Crystal, Symmetry, Method, Enthalpy of formation [eV/atom]
MgS3Zn2, Imm2, r2SCAN+D3(BJ)-ATM, -1.25
Mo3TaTi2, P3m1, r2SCAN+D3(BJ)+SOC, -0.12